Relaxed structures from a DFT study of SiMe3(NHSiMe3) adsorbed on hydroxylated bixbyite In2O3(111), with 3.4 bridging OH per nm²

They can include metastable forms and reference structures, such as a clean host or a free molecule. Learned potentials proposed many of the starting structures, and made any amorphous part.

A slab (C6H31In48NO78Si2), relaxed in r2SCAN+rVV10 with the first 49 atoms held:
166
Lattice="14.3236 0 0 -7.1618 12.4046 0 0 0 35" pbc="T T F"
H 4.276 0.312 5.001
H 11.913 3.546 5
H 5.291 8.563 5
H 0.086 6.326 5.257
H -1.729 9.163 5.256
H 1.632 9.319 5.257
O 4.125 0.157 5.938
O 12.12 3.493 5.937
O 5.232 8.755 5.94
O -0.043 6.332 6.211
O 1.694 9.202 6.211
O -1.659 9.272 6.21
O 3.449 5.996 6.622
O -3.696 6.417 6.621
O 0.241 12.394 6.621
O 8.838 3.029 6.812
O 5.363 3.233 6.812
O 7.277 6.14 6.812
O 10.528 0.131 6.859
O 2.008 3.218 6.858
O 8.942 9.053 6.859
In -1.904 5.331 7.169
In 3.492 8.091 7.17
In -1.595 11.385 7.169
In 3.666 1.933 7.328
In 7.031 1.986 7.265
In 10.812 2.209 7.328
In 9.084 5.096 7.264
In 5.364 5.319 7.264
In 7 8.26 7.328
In -0.003 8.269 7.389
In 1.7 5.216 7.525
In -3.497 8.32 7.525
In 1.79 11.269 7.525
In 0.347 2.245 7.673
In -5.394 10.978 7.673
In 5.04 11.583 7.672
O 1.87 0.644 7.817
O 12.826 1.298 7.816
O 6.782 10.46 7.818
O -0.257 4.351 8.133
O 3.517 10.007 8.134
O -3.268 10.448 8.133
O 5.279 0.783 8.196
O 11.002 4.181 8.196
O 5.197 7.437 8.195
O -1.653 7.294 8.305
O 1.667 7.327 8.305
O -0.021 10.185 8.306
O 7.312 2.247 9.327
O 5.445 4.947 9.328
O 8.714 5.211 9.325
O 10.552 1.842 9.524
O 3.479 2.341 9.526
O 7.446 8.217 9.525
O 1.94 4.881 9.69
O -3.907 8.278 9.689
O 1.959 11.646 9.69
O 0.29 2.021 9.848
O -5.557 11.136 9.849
O 5.262 11.647 9.849
In 2.055 0.871 10.165
In 5.414 1.284 10.205
In 12.536 1.345 10.173
In 10.501 4.046 10.205
In 5.559 7.073 10.206
In 6.887 10.184 10.171
In -0.001 4.137 10.316
In -3.577 10.327 10.313
In 3.574 10.337 10.315
In 7.158 4.136 10.364
In 8.759 1.201 10.459
In 3.815 4.218 10.461
In 1.783 6.925 10.454
In 8.9 6.986 10.46
In -2.061 7.388 10.457
In 0.268 10.491 10.454
O -0.292 6.248 10.775
O 1.893 9.024 10.774
O -1.6 9.532 10.774
O -3.263 12.379 10.944
O -1.935 3.385 10.951
O 5.191 9.039 10.951
O 6.873 0.052 11.133
O 10.832 5.926 11.127
O 3.76 6.424 11.134
O 5.597 3.044 11.372
O 8.884 3.329 11.374
O 6.99 6.034 11.375
O 12.65 0.942 12.319
O 1.651 0.979 12.306
O 7.184 10.483 12.314
O 9.138 0.849 12.459
O 0.263 3.946 12.496
O 3.323 4.071 12.463
O 9.019 7.49 12.46
O -3.865 10.189 12.495
O 3.604 10.664 12.497
O 1.483 6.98 12.811
O -1.882 7.614 12.776
O 0.375 10.219 12.792
In -0.356 6.035 12.958
In 2.108 9.084 12.953
In -1.754 9.678 12.957
In -1.693 3.053 13.117
In 5.361 9.414 13.115
In -3.681 12.332 13.095
In -7.16 12.403 13.217
In 7.337 0.013 13.317
In 3.495 6.052 13.33
In 10.644 6.34 13.321
In 8.964 2.955 13.447
In 5.234 3.173 13.441
In 7.279 6.29 13.448
In 10.835 0.176 13.469
In 1.893 2.928 13.463
In 8.754 9.296 13.47
O -2.011 5.055 13.778
O 3.783 8.139 13.774
O -1.782 11.615 13.792
O 7.051 2.121 13.886
O 8.952 5.049 13.888
O 5.467 5.238 13.89
O 3.689 1.827 14.025
O 10.889 2.267 14.045
O 6.911 8.3 14.043
O 0.047 1.933 14.409
O -5.487 11.403 14.39
O 5.463 11.46 14.405
O 2.189 4.77 14.707
O -4.13 8.106 14.713
O 1.912 11.915 14.715
H -0.24 9.479 15.139
H -5.375 11.549 15.338
H -0.048 1.921 15.368
H -1.82 8.633 15.385
H 5.527 11.338 15.359
H 2.388 4.725 15.646
H -4.312 7.934 15.642
H 1.839 12.209 15.629
C -0.871 8.928 15.848
H -1.935 11.543 15.759
H 2.763 1.037 16.045
H 5.833 1.945 16.13
H -0.339 8.009 16.113
N -2.002 11.426 16.777
C 2.795 0.779 17.108
C 5.619 1.912 17.203
Si -1.189 10.015 17.344
H -5.01 12.32 17.314
H 1.17 10.765 17.364
H 5.135 2.852 17.484
Si 4.572 0.418 17.606
H 2.393 1.628 17.669
H 6.582 1.865 17.719
C 0.477 10.387 18.121
H -3.236 8.894 18.193
C -2.225 9.059 18.574
H 0.924 9.486 18.55
H -1.778 8.081 18.771
H 0.409 11.133 18.916
C 4.585 0.104 19.452
H -2.311 9.576 19.532
H -3.298 11.739 19.739
H -1.596 12.204 19.822
H 4.31 1.022 19.978

A slab (C6H31In48NO78Si2), relaxed in r2SCAN+rVV10 with the first 49 atoms held:
166
Lattice="14.3236 0 0 -7.1618 12.4046 0 0 0 35" pbc="T T F"
H 4.276 0.312 5.001
H 11.913 3.546 5
H 5.291 8.563 5
H 0.086 6.326 5.257
H -1.729 9.163 5.256
H 1.632 9.319 5.257
O 4.125 0.157 5.938
O 12.12 3.493 5.937
O 5.232 8.755 5.94
O -0.043 6.332 6.211
O 1.694 9.202 6.211
O -1.659 9.272 6.21
O 3.449 5.996 6.622
O -3.696 6.417 6.621
O 0.241 12.394 6.621
O 8.838 3.029 6.812
O 5.363 3.233 6.812
O 7.277 6.14 6.812
O 10.528 0.131 6.859
O 2.008 3.218 6.858
O 8.942 9.053 6.859
In -1.904 5.331 7.169
In 3.492 8.091 7.17
In -1.595 11.385 7.169
In 3.666 1.933 7.328
In 7.031 1.986 7.265
In 10.812 2.209 7.328
In 9.084 5.096 7.264
In 5.364 5.319 7.264
In 7 8.26 7.328
In -0.003 8.269 7.389
In 1.7 5.216 7.525
In -3.497 8.32 7.525
In 1.79 11.269 7.525
In 0.347 2.245 7.673
In -5.394 10.978 7.673
In 5.04 11.583 7.672
O 1.87 0.644 7.817
O 12.826 1.298 7.816
O 6.782 10.46 7.818
O -0.257 4.351 8.133
O 3.517 10.007 8.134
O -3.268 10.448 8.133
O 5.279 0.783 8.196
O 11.002 4.181 8.196
O 5.197 7.437 8.195
O -1.653 7.294 8.305
O 1.667 7.327 8.305
O -0.021 10.185 8.306
O 7.314 2.24 9.329
O 5.453 4.943 9.325
O 8.715 5.209 9.326
O 10.554 1.841 9.525
O 3.48 2.341 9.524
O 7.449 8.217 9.527
O 1.941 4.879 9.689
O -3.908 8.28 9.69
O 1.956 11.645 9.691
O 0.291 2.022 9.85
O -5.559 11.141 9.849
O 5.262 11.648 9.848
In 2.056 0.874 10.17
In 5.416 1.282 10.205
In 12.538 1.345 10.172
In 10.501 4.045 10.205
In 5.566 7.071 10.204
In 6.887 10.185 10.17
In 0 4.141 10.317
In -3.581 10.334 10.309
In 3.574 10.339 10.313
In 7.162 4.132 10.364
In 8.764 1.198 10.463
In 3.82 4.216 10.456
In 1.785 6.922 10.455
In 8.902 6.985 10.463
In -2.062 7.388 10.455
In 0.264 10.485 10.454
O -0.297 6.247 10.774
O 1.89 9.029 10.77
O -1.607 9.537 10.772
O 5.191 9.038 10.947
O -1.933 3.385 10.95
O -3.262 12.385 10.952
O 6.873 0.042 11.139
O 10.829 5.925 11.126
O 3.77 6.419 11.123
O 5.598 3.041 11.369
O 8.887 3.324 11.375
O 6.996 6.031 11.376
O 12.649 0.941 12.317
O 1.651 0.98 12.315
O 7.179 10.486 12.314
O 9.139 0.841 12.462
O 0.267 3.952 12.5
O 3.329 4.065 12.46
O 9.021 7.488 12.468
O -3.883 10.205 12.488
O 3.608 10.663 12.494
O 1.505 6.963 12.769
O -1.883 7.614 12.763
O 0.357 10.183 12.824
In 2.112 9.082 12.942
In -0.349 6.042 12.966
In -1.784 9.674 12.95
In -1.693 3.057 13.112
In 5.361 9.411 13.11
In -3.676 12.339 13.11
In 14.32 0.001 13.217
In 7.33 0.009 13.316
In 3.502 6.049 13.316
In 10.649 6.341 13.319
In 8.965 2.95 13.45
In 5.236 3.168 13.441
In 7.283 6.287 13.45
In 10.836 0.176 13.474
In 1.895 2.931 13.464
In 8.749 9.3 13.467
O -2.009 5.058 13.776
O 3.783 8.137 13.77
O -1.782 11.595 13.805
O 7.049 2.122 13.871
O 8.957 5.047 13.89
O 5.468 5.235 13.891
O 3.684 1.831 14.043
O 10.893 2.268 14.041
O 6.911 8.3 14.042
O 0.034 1.94 14.407
O -5.505 11.405 14.402
O 5.456 11.461 14.41
O 2.197 4.777 14.719
O -4.082 8.146 14.681
H 0.05 8.137 14.688
O 1.895 11.932 14.687
H -0.101 1.947 15.361
H 5.517 11.335 15.363
H -5.403 11.493 15.357
H 2.498 4.679 15.627
H -4.155 8.058 15.636
H -0.491 10.652 15.639
H 1.787 11.88 15.642
H 0.543 6.789 15.726
C -0.09 7.681 15.675
H 5.439 0.885 15.828
H -1.14 7.387 15.756
H 2.549 9.599 15.912
H -3.47 10.745 16.047
N -0.482 10.419 16.632
C 5.749 0.792 16.872
H 6.782 1.143 16.947
C 2.229 9.219 16.887
Si 0.378 8.959 16.973
H 2.777 8.289 17.061
C -3.366 10.89 17.126
H 5.123 1.471 17.459
Si -1.603 11.444 17.474
H -4.097 11.633 17.461
H -3.602 9.94 17.614
H 2.548 9.945 17.642
C -0.056 8.288 18.659
H 0.419 7.311 18.782
H -1.133 8.147 18.782
C -1.289 11.379 19.317
H 0.297 8.929 19.468
H -0.243 11.588 19.552
H -1.552 10.42 19.764
H -1.894 12.147 19.807

A slab (C6H31In48NO78Si2), relaxed in r2SCAN+rVV10 with the first 49 atoms held:
166
Lattice="14.3236 0 0 -7.1618 12.4046 0 0 0 35" pbc="T T F"
H 4.276 0.312 5.001
H 11.913 3.546 5
H 5.291 8.563 5
H 0.086 6.326 5.257
H -1.729 9.163 5.256
H 1.632 9.319 5.257
O 4.125 0.157 5.938
O 12.12 3.493 5.937
O 5.232 8.755 5.94
O -0.043 6.332 6.211
O 1.694 9.202 6.211
O -1.659 9.272 6.21
O 3.449 5.996 6.622
O -3.696 6.417 6.621
O 0.241 12.394 6.621
O 8.838 3.029 6.812
O 5.363 3.233 6.812
O 7.277 6.14 6.812
O 10.528 0.131 6.859
O 2.008 3.218 6.858
O 8.942 9.053 6.859
In -1.904 5.331 7.169
In 3.492 8.091 7.17
In -1.595 11.385 7.169
In 3.666 1.933 7.328
In 7.031 1.986 7.265
In 10.812 2.209 7.328
In 9.084 5.096 7.264
In 5.364 5.319 7.264
In 7 8.26 7.328
In -0.003 8.269 7.389
In 1.7 5.216 7.525
In -3.497 8.32 7.525
In 1.79 11.269 7.525
In 0.347 2.245 7.673
In -5.394 10.978 7.673
In 5.04 11.583 7.672
O 1.87 0.644 7.817
O 12.826 1.298 7.816
O 6.782 10.46 7.818
O -0.257 4.351 8.133
O 3.517 10.007 8.134
O -3.268 10.448 8.133
O 5.279 0.783 8.196
O 11.002 4.181 8.196
O 5.197 7.437 8.195
O -1.653 7.294 8.305
O 1.667 7.327 8.305
O -0.021 10.185 8.306
O 7.312 2.247 9.327
O 5.445 4.947 9.328
O 8.715 5.211 9.325
O 10.553 1.842 9.524
O 3.479 2.341 9.526
O 7.446 8.217 9.525
O 1.94 4.881 9.69
O -3.906 8.278 9.689
O 1.959 11.646 9.69
O 0.29 2.021 9.848
O -5.557 11.136 9.849
O 5.262 11.647 9.849
In 2.056 0.871 10.164
In 5.414 1.284 10.204
In 12.537 1.345 10.172
In 10.501 4.047 10.205
In 5.559 7.072 10.206
In 6.888 10.184 10.171
In -0.001 4.137 10.316
In -3.576 10.327 10.312
In 3.574 10.337 10.315
In 7.159 4.136 10.363
In 8.76 1.201 10.459
In 3.816 4.218 10.461
In 1.783 6.925 10.454
In 8.9 6.987 10.46
In -2.06 7.389 10.457
In 0.269 10.49 10.454
O -0.292 6.248 10.775
O 1.894 9.024 10.774
O -1.599 9.532 10.774
O -3.263 12.379 10.944
O -1.935 3.385 10.951
O 5.192 9.039 10.951
O 6.873 0.052 11.133
O 10.834 5.926 11.127
O 3.76 6.424 11.133
O 5.598 3.044 11.371
O 8.884 3.329 11.374
O 6.991 6.034 11.375
O 12.651 0.942 12.319
O 1.652 0.979 12.305
O 7.185 10.483 12.314
O 9.139 0.849 12.458
O 0.264 3.946 12.496
O 3.324 4.071 12.463
O 9.02 7.489 12.46
O -3.864 10.189 12.494
O 3.605 10.664 12.497
O 1.484 6.98 12.812
O -1.881 7.614 12.777
O 0.376 10.219 12.792
In -0.354 6.035 12.958
In 2.109 9.084 12.953
In -1.753 9.678 12.956
In -1.693 3.053 13.116
In 5.362 9.413 13.114
In -3.679 12.332 13.094
In -7.159 12.403 13.216
In 7.338 0.012 13.316
In 3.495 6.052 13.33
In 10.645 6.34 13.321
In 8.965 2.955 13.447
In 5.235 3.173 13.441
In 7.28 6.29 13.448
In 10.836 0.176 13.469
In 1.894 2.928 13.462
In 8.755 9.296 13.47
O -2.01 5.055 13.778
O 3.784 8.139 13.775
O -1.781 11.615 13.793
O 7.052 2.121 13.886
O 8.954 5.048 13.888
O 5.467 5.237 13.89
O 3.69 1.827 14.025
O 10.89 2.267 14.045
O 6.912 8.3 14.043
O 0.048 1.933 14.408
O -5.486 11.403 14.389
O 5.464 11.461 14.405
O 2.19 4.769 14.706
O -4.126 8.107 14.711
O 1.913 11.915 14.715
H -0.225 9.495 15.152
H -5.372 11.546 15.337
H -0.045 1.919 15.367
H -1.796 8.629 15.385
H 5.529 11.339 15.358
H 2.389 4.724 15.646
H -4.304 7.939 15.642
H 1.84 12.208 15.629
H -1.952 11.539 15.761
C -0.853 8.936 15.856
H 2.764 1.052 16.037
H 5.847 1.937 16.123
H -0.313 8.023 16.125
N -2.024 11.423 16.78
C 2.793 0.806 17.104
C 5.634 1.905 17.196
H -5.025 12.362 17.321
Si -1.205 10.016 17.351
H 1.132 10.831 17.42
H 5.166 2.852 17.48
Si 4.566 0.426 17.604
H 2.407 1.669 17.655
H 6.597 1.842 17.709
H -3.245 8.855 18.159
C 0.443 10.408 18.156
C -2.249 9.05 18.566
H 0.91 9.508 18.564
H -1.784 8.086 18.79
H 0.344 11.128 18.971
C 4.574 0.125 19.452
H -2.374 9.58 19.512
H -3.309 11.764 19.744
H -1.607 12.233 19.829
H 4.296 1.049 19.967

A slab (C6H31In48NO78Si2), relaxed in r2SCAN+rVV10 with the first 49 atoms held:
166
Lattice="14.3236 0 0 -7.1618 12.4046 0 0 0 35" pbc="T T F"
H 4.276 0.312 5.001
H 11.913 3.546 5
H 5.291 8.563 5
H 0.086 6.326 5.257
H -1.729 9.163 5.256
H 1.632 9.319 5.257
O 4.125 0.157 5.938
O 12.12 3.493 5.937
O 5.232 8.755 5.94
O -0.043 6.332 6.211
O 1.694 9.202 6.211
O -1.659 9.272 6.21
O 3.449 5.996 6.622
O -3.696 6.417 6.621
O 0.241 12.394 6.621
O 8.838 3.029 6.812
O 5.363 3.233 6.812
O 7.277 6.14 6.812
O 10.528 0.131 6.859
O 2.008 3.218 6.858
O 8.942 9.053 6.859
In -1.904 5.331 7.169
In 3.492 8.091 7.17
In -1.595 11.385 7.169
In 3.666 1.933 7.328
In 7.031 1.986 7.265
In 10.812 2.209 7.328
In 9.084 5.096 7.264
In 5.364 5.319 7.264
In 7 8.26 7.328
In -0.003 8.269 7.389
In 1.7 5.216 7.525
In -3.497 8.32 7.525
In 1.79 11.269 7.525
In 0.347 2.245 7.673
In -5.394 10.978 7.673
In 5.04 11.583 7.672
O 1.87 0.644 7.817
O 12.826 1.298 7.816
O 6.782 10.46 7.818
O -0.257 4.351 8.133
O 3.517 10.007 8.134
O -3.268 10.448 8.133
O 5.279 0.783 8.196
O 11.002 4.181 8.196
O 5.197 7.437 8.195
O -1.653 7.294 8.305
O 1.667 7.327 8.305
O -0.021 10.185 8.306
O 7.313 2.245 9.329
O 5.446 4.944 9.328
O 8.714 5.208 9.326
O 10.548 1.844 9.526
O 3.479 2.342 9.525
O 7.445 8.216 9.525
O 1.942 4.882 9.688
O -3.907 8.281 9.689
O 1.958 11.645 9.691
O 0.29 2.021 9.848
O -5.561 11.139 9.848
O 5.26 11.646 9.847
In 2.055 0.872 10.17
In 5.414 1.28 10.207
In 12.534 1.344 10.165
In 10.501 4.049 10.205
In 5.561 7.069 10.207
In 6.886 10.185 10.17
In 0.002 4.139 10.311
In -3.581 10.333 10.313
In 3.573 10.335 10.315
In 7.156 4.133 10.366
In 8.758 1.197 10.463
In 3.816 4.215 10.464
In 1.787 6.927 10.455
In 8.899 6.987 10.455
In -2.054 7.397 10.452
In 0.266 10.488 10.458
O -0.29 6.25 10.771
O 1.89 9.026 10.778
O -1.606 9.537 10.774
O -1.933 3.385 10.942
O 5.191 9.036 10.947
O -3.267 12.384 10.95
O 6.876 0.05 11.135
O 10.837 5.936 11.12
O 3.763 6.422 11.133
O 5.596 3.038 11.377
O 8.886 3.334 11.379
O 6.989 6.025 11.381
O 12.641 0.938 12.31
O 1.647 0.978 12.315
O 7.179 10.484 12.313
O 9.133 0.85 12.467
O 0.267 3.948 12.489
O 3.322 4.07 12.466
O 9.002 7.479 12.458
O -3.884 10.196 12.488
O 3.607 10.663 12.493
O 1.492 6.977 12.808
O -1.853 7.622 12.78
O 0.367 10.205 12.809
In -0.344 6.03 12.953
In 2.107 9.088 12.959
In -1.771 9.685 12.96
In -1.689 3.049 13.099
In 5.36 9.411 13.109
In -3.677 12.34 13.112
In 7.157 12.402 13.214
In 7.327 0.003 13.33
In 3.496 6.05 13.328
In -3.671 6.364 13.3
In 8.964 2.947 13.446
In 5.231 3.161 13.449
In 10.835 0.175 13.468
In 1.89 2.929 13.468
In 7.283 6.279 13.455
In 8.753 9.294 13.468
O -2.022 5.054 13.746
O 3.784 8.139 13.776
O -1.787 11.611 13.775
O 7.053 2.121 13.896
O 8.976 5.044 13.925
O 5.466 5.229 13.892
O 3.675 1.835 14.043
O 10.894 2.272 14.05
O 6.911 8.301 14.041
O 0.021 1.937 14.394
O -5.5 11.402 14.404
O 5.461 11.463 14.406
O 2.164 4.777 14.71
O -4.072 8.134 14.656
O 1.928 11.904 14.7
H -0.162 1.992 15.339
H -1.553 7.142 15.317
H 5.526 11.345 15.36
H -5.422 11.516 15.358
H 2.397 4.715 15.641
H -4.131 7.871 15.583
H 1.864 12.07 15.645
H 12.062 3.498 15.951
H 10.053 5.287 16.005
H 7.431 7.017 16.044
H -0.606 4.069 16.247
H 7.417 5.249 16.276
H -0.198 6.82 16.421
C -1.272 7.024 16.366
C -1.602 3.966 16.687
N 10.368 5.779 16.841
C 7.482 6.213 16.787
H -1.455 7.986 16.855
Si -2.258 5.653 17.192
H 6.59 6.314 17.41
H -5.027 8.791 17.396
H -1.535 3.306 17.557
Si 9.039 6.345 17.809
C 9.302 8.144 18.278
H -4.077 8.308 18.801
H 8.5 8.486 18.939
C -1.985 5.847 19.036
H 8.724 4.287 19.159
H -0.909 5.861 19.235
C 8.821 5.353 19.382
H -2.398 6.774 19.438
H -2.412 5.014 19.597
H 7.914 5.666 19.906
H 9.658 5.476 20.071
